r²SCAN run on Ca4ReN4 in No. 2 finished: mass density = 4.85 g/cm³, formation energy with respect to competing phases = 76 meV atom⁻¹, E_coh = 4.82 eV/atom